Crystal; Symmetry; System; Method; Result
CuF3; R-3c; bands: r2scan, kelvin: 600; r2SCAN+DMFT on the frontier bands at 600 K, paramagnetic; "paramagnet's gap by DMFT on the frontier bands 2.9 eV; paramagnet's lasting local moment along one axis by DMFT on the frontier bands 2 μB"
LiMoO3; R3c; bands: r2scan, kelvin: 600; r2SCAN+DMFT on the frontier bands at 600 K, paramagnetic; "paramagnet's gap by DMFT on the frontier bands 0.0 eV; mass enhancement by DMFT on the frontier bands 1.4; electronic heat capacity coefficient γ by DMFT on the frontier bands, per formula unit 4.8 mJ/(mol K²); paramagnet's lasting local moment along one axis by DMFT on the frontier bands 0.2 μB"